Within PBEsol, layered hexagonal (held flat) AlN with Mg on 16.7% of the cation sites and Hf on 16.7% of the cation sites (clamped to the wurtzite phase's (0001) plane at +1% biaxial strain, one quasi-random Al32Mg8Hf8N48 cell) (remark: not checked against measurements) is found to have a total energy difference with respect to the wurtzite-phase film of 161.2 meV per formula unit.